Computed values

PaCl4 (protactinium chloride) [I41/amd] / r2SCAN+rVV10 / gap slope with pressure -14.8 meV/GPa / calculated gap slope with log volume 0.55 eV / calculated least direct gap slope with log volume 0.41 eV / log moment slope with log volume 0.13 / hydrostatic bulk modulus 37.0 GPa
BaZnF4 (barium zinc fluoride) [I4/mcm] / DFT-r2SCAN / distance to the next valence band 0.00 eV
Ba6Au2HI3 [C2/m] / r2SCAN+rVV10 / electrons per atom (filled shells, I 5p) 5.7 / band centre from the Fermi level (filled shells, I 5p) -5.00 eV
Na2GeBr4 [Pbam] / r2SCAN+rVV10 / calculated band gap 2.89 eV
Rb2SiCl5F [I4mm] / r2SCAN+rVV10 shifted to the HSE06 gap / refractive index at 589 nm (across c) 1.69 / refractive index at 589 nm (along c) 1.66
PtCrO2 (platinum chromium oxide) [R-3m] / r2SCAN+U / electrons per atom (filled shells, Pt 5d) 8.6 / band centre from the Fermi level (filled shells, Pt 5d) -2.96 eV / electrons per atom (filled shells, Cr 3d) 4.1 / band centre from the Fermi level (filled shells, Cr 3d) -3.84 eV / electrons per atom (filled shells, O 2p) 5.0 / band centre from the Fermi level (filled shells, O 2p) -5.97 eV
rock-salt HoSe / DFT-r2SCAN / reflectance (450 nm) 26 % / reflectance (550 nm) 64 % / reflectance (633 nm) 80 % / reflectance (650 nm) 82 %
intermetallic Sc5Ru4Cu [P4/mmm] / DFT-r2SCAN / colour CIELAB (L*) 72 / colour CIELAB (a*) -7 / colour CIELAB (b*) 2 / colour CIELAB (C*) 7
TlAgBeBr4 (thallium silver beryllium bromide) [P21/m] / r2SCAN+rVV10 / electrons per atom (filled shells, Tl 6s) 2.0 / band centre from the valence band top (filled shells, Tl 6s) -3.67 eV / electrons per atom (filled shells, Tl 6p) 0.7 / electrons per atom (filled shells, Ag 4d) 9.9 / band centre from the valence band top (filled shells, Ag 4d) -1.80 eV / electrons per atom (filled shells, Br 4p) 5.3
intermetallic Zr3Pt2CuAl3 [P-62m] / DFT-r2SCAN / mean Bader basin volume (Zr) 14.0 Å³ / mean Bader basin volume (Pt) 29.5 Å³ / mean Bader basin volume (Cu) 24.7 Å³ / mean Bader basin volume (Al) 10.3 Å³
YBe3P3 (yttrium beryllium phosphide) [R-3] / DFT-r2SCAN / electron effective mass 0.46 electron masses
FrCe2CuSe4 (francium cerium copper selenide) [Cmcm] / r2SCAN+rVV10 / magnetic moment 0.00 μB per atom
Mg14ZrGa [Amm2] / DFT-r2SCAN / mean Bader basin volume (Mg) 16.9 Å³ / mean Bader basin volume (Zr) 63.5 Å³ / mean Bader basin volume (Ga) 40.3 Å³
intermetallic AgIn4Sn4 [I-42m] / DFT-r2SCAN / permittivity at 633 nm (ε1) -33 / permittivity at 633 nm (ε2) 21
VFeNi14 [P4/mmm] / DFT-r2SCAN / calculated band gap 0.00 eV
CaMnO2Br [C2/m] / r2SCAN+U / energy above hull 21 meV/atom / density 3.97 g/cm³
K2PbZr3O8 (potassium lead zirconium oxide) [R3m] / DFT-r2SCAN / electron density of states mass 2.9 m_e / effective density of conduction states at 300 K 1.2e+20 per cm³ / distance to the next conduction band 0.00 eV / hole mass 2.1 m_e / hole density of states mass 5.5 m_e / effective density of valence states at 300 K 3.3e+20 per cm³
BaAgScF6 (barium silver scandium fluoride) [P-31c] / DFT-r2SCAN / electrons per atom (filled shells, F 2p) 5.7 / band centre from the valence band top (filled shells, F 2p) -3.61 eV
Ru2VGa [Fm-3m] / DFT-r2SCAN / volume 13.3 Å³ per atom
TaNbSi2As2 [P4mm] / DFT-r2SCAN / band centre from the Fermi level (filled shells, As 4s) -11.55 eV / electrons per atom (filled shells, As 4p) 3.4 / band centre from the Fermi level (filled shells, As 4p) -3.86 eV
Na2Se·5H2O [Cmcm] / r2SCAN+rVV10 / field gradient Vzz (Se) -3.38 ×10²¹ V/m² / field gradient's asymmetry (Se) 0.01
intermetallic YMg5Ag [Cmcm] / DFT-r2SCAN / states at the Fermi level 0.40 per eV per atom
CuSc7S5 (copper scandium sulfide) [Cmcm] / DFT-r2SCAN / formation energy -1.68 eV per atom
Ra2CrH6 (radium chromium hydride) [Fm-3m] / r2SCAN+SOC / orbital moments (spins along a, Cr) -0.038 μB